Simulation summary

intergranular silver diffusion along the Σ3(112)[1-10] symmetrical tilt boundary in fcc rhodium
functional: PBEsol
remark: the same calculation in r2SCAN missed its lab check
activation enthalpy of diffusion in the [1-10] direction, including any defect formation enthalpy: 2.67 eV
activation enthalpy of diffusion in the [11-1] direction, including any defect formation enthalpy: 2.86 eV
activation energy in the easiest direction minus the bulk value: -1.15 eV
lowest grain-boundary diffusion activation energy relative to bulk, including the segregation energy: -1.52 eV

Zn diffusion in bulk hcp Ru
functional: r2SCAN
remark: this method missed its lab check
activation enthalpy of diffusion, including any defect formation enthalpy: 4.71 eV